According to MACE-MPA-0 (machine-learned potential), trigonal TiPtSSe3 (P3m1) (remark: doubtful: it includes the strain energy of another functional's geometry) has a formation energy of -0.7 eV per atom.